Calculated properties

When Al2InF9 (space group P-3m1) is calculated with PBEsol, the density is 3.461 g/cm^3, the nearest-neighbor distance averaged over all atoms is 1.829 Å, the a is 5.319 Å, the c is 6.653 Å, the average distance between Al and its 6 nearest neighbours is 1.814 Å and the average distance between In and its 6 nearest neighbours is 2.057 Å. We ran r²SCAN on NaLaHfSnO6 (space group I-4) and found that its density is 7.074 g/cm^3, its a is 5.643 Å, its average distance between Hf and its 6 nearest neighbours is 2.056 Å and its average distance between Sn and its 6 nearest neighbours is 2.053 Å. We ran r²SCAN on Cs3CdPb2F9 (space group P-3m1) and found that its density is 5.801 g/cm^3, its nearest-neighbor distance averaged over all atoms is 2.507 Å, its a is 6.662 Å, its c is 8.166 Å, its average distance between Pb and its 6 nearest neighbours is 2.417 Å and its average distance between Cd and its 6 nearest neighbours is 2.235 Å. When In4Al4P4SbAs3 (space group Cm) is calculated with PBEsol, the density is 4.334 g/cm^3, the nearest-neighbor distance averaged over all atoms is 2.453 Å, the a is 14.28 Å, the b is 8.253 Å, the c is 8.253 Å and the cell angle beta (conventional cell) is 125.2 deg. We ran PBE on Sr3CaSc2Ru2O12 (space group R3) and found that its density is 5.092 g/cm^3, its nearest-neighbor distance averaged over all atoms is 2.086 Å, its a is 5.686 Å, its c is 27.50 Å, its average distance between Sr and its 12 nearest neighbours is 2.845 Å and its average distance between Ca and its 12 nearest neighbours is 2.836 Å. When Ge2BiSbTe5 (space group Cm) is calculated with PBEsol, the density is 6.710 g/cm^3, the nearest-neighbor distance averaged over all atoms is 2.854 Å, the a is 13.46 Å, the b is 6.051 Å, the c is 9.485 Å and the cell angle beta (conventional cell) is 134.5 deg. When As3P (space group R-3m) is calculated with r²SCAN+D3(BJ), the density is 5.179 g/cm^3, the nearest-neighbor distance averaged over all atoms is 2.383 Å, the a is 7.361 Å, the c is 10.48 Å, the average distance between As and its 3 nearest neighbours is 2.488 Å and the average distance between P and its 3 nearest neighbours is 2.383 Å. We ran PBE on Sn4Ge3C (space group P-43m) and found that its density is 5.625 g/cm^3, its nearest-neighbor distance averaged over all atoms is 2.446 Å, its a is 5.925 Å, its average distance between C and its 4 nearest neighbours is 2.319 Å and its average distance between Ge and its 4 nearest neighbours is 2.658 Å. We ran PBEsol on ordered Cs0.25K0.5Na0.25 (space group P4/mmm) and found that its density is 1.407 g/cm^3, its nearest-neighbor distance averaged over all atoms is 4.325 Å, its a is 5.029 Å, its average distance between K and its 8 nearest neighbours is 4.430 Å and its average distance between Na and its 8 nearest neighbours is 4.139 Å. When Na4TaNb3O12 (space group Im-3m) is calculated with LDA, the density is 5.137 g/cm^3, the nearest-neighbor distance averaged over all atoms is 2.120 Å, the a is 7.834 Å, the average distance between Ta and its 6 nearest neighbours is 1.960 Å and the average distance between Nb and its 6 nearest neighbours is 1.958 Å. We ran PBE on Hf4Ni4AlSn (space group P4/m) and found that its density is 10.99 g/cm^3, its nearest-neighbor distance averaged over all atoms is 2.616 Å, its a is 7.029 Å, its c is 3.347 Å, its average distance between Sn and its 14 nearest neighbours is 3.089 Å and its average distance between Al and its 14 nearest neighbours is 2.998 Å. We ran r²SCAN on Zr4Se3S5 (space group P1) and found that its density is 4.808 g/cm^3, its nearest-neighbor distance averaged over all atoms is 2.586 Å, its a is 6.277 Å, its b is 6.517 Å, its c is 6.527 Å and its average distance between S and its 3 nearest neighbours is 2.629 Å. When In2Ga2Al2SbAs5 (space group C2) is calculated with PBEsol, the density is 4.987 g/cm^3, the nearest-neighbor distance averaged over all atoms is 2.513 Å, the a is 5.884 Å, the b is 17.69 Å, the c is 5.883 Å and the cell angle beta (conventional cell) is 90.06 deg. When InBi2GaO6 (space group R3) is calculated with PBE, the density is 8.377 g/cm^3, the nearest-neighbor distance averaged over all atoms is 2.109 Å, the a is 5.762 Å, the c is 14.45 Å, the average distance between In and its 6 nearest neighbours is 2.212 Å and the average distance between Bi and its 6 nearest neighbours is 2.415 Å. When Zn3CdTe4 (space group P-43m) is calculated with PBEsol, the density is 5.773 g/cm^3, the nearest-neighbor distance averaged over all atoms is 2.659 Å, the a is 6.176 Å, the average distance between Zn and its 4 nearest neighbours is 2.642 Å and the average distance between Cd and its 4 nearest neighbours is 2.777 Å. When PbGe3TeSe3 (space group Cm) is calculated with PBE, the density is 5.826 g/cm^3, the nearest-neighbor distance averaged over all atoms is 2.711 Å, the a is 8.791 Å, the b is 8.299 Å, the c is 6.218 Å and the cell angle beta (conventional cell) is 97.11 deg. When TiVNb2O8 (space group C222) is calculated with PBEsol, the density is 4.740 g/cm^3, the nearest-neighbor distance averaged over all atoms is 1.971 Å, the a is 5.505 Å, the b is 9.535 Å, the c is 5.508 Å and the average distance between V and its 6 nearest neighbours is 2.017 Å. When TiCrTa2O8 (space group Imm2) is calculated with r²SCAN, the density is 7.368 g/cm^3, the nearest-neighbor distance averaged over all atoms is 1.970 Å, the a is 6.619 Å, the b is 6.644 Å, the c is 6.045 Å and the average distance between Cr and its 6 nearest neighbours is 2.000 Å. When Ga4AlAsP3Sb (space group Cm) is calculated with PBEsol, the density is 4.461 g/cm^3, the nearest-neighbor distance averaged over all atoms is 2.395 Å, the a is 20.64 Å, the b is 3.976 Å, the c is 5.613 Å and the cell angle beta (conventional cell) is 105.7 deg. When ordered Sn1.5Ge1.5P4 (space group P-6) is calculated with PBEsol, the density is 3.797 g/cm^3, the nearest-neighbor distance averaged over all atoms is 2.372 Å, the a is 10.48 Å, the c is 3.778 Å and the average distance between P and its 3 nearest neighbours is 2.428 Å. We ran PBE on alpha-Ga2O3 (space group R-3c) and found that its density is 6.188 g/cm^3, its nearest-neighbor distance averaged over all atoms is 1.952 Å, its a is 5.058 Å, its c is 13.62 Å and its average distance between Ga and its 6 nearest neighbours is 2.028 Å. Measurements on it find a density of 6.4762 g/cm³ (α (corundum type), 297 K, X-ray density) and a = 4.979, c = 13.429 Å (α (corundum type), 297 K, X-ray diffraction). When SnTi2O6 (space group C2) is calculated with PBE, the density is 2.889 g/cm^3, the nearest-neighbor distance averaged over all atoms is 1.834 Å, the a is 10.03 Å, the b is 5.665 Å, the c is 6.279 Å and the cell angle beta (conventional cell) is 90.68 deg. We ran PBE+D3(BJ) on BiSb3Te6 (space group Pm) and found that its density is 6.833 g/cm^3, its nearest-neighbor distance averaged over all atoms is 3.023 Å, its a is 7.446 Å, its b is 4.286 Å, its c is 10.47 Å and its cell angle beta (conventional cell) is 103.1 deg. When Hf3ScN4 (space group Pm-3m) is calculated with PBEsol, the density is 11.69 g/cm^3, the nearest-neighbor distance averaged over all atoms is 2.244 Å, the a is 4.488 Å, the average distance between Hf and its 6 nearest neighbours is 2.244 Å and the average distance between Sc and its 6 nearest neighbours is 2.244 Å.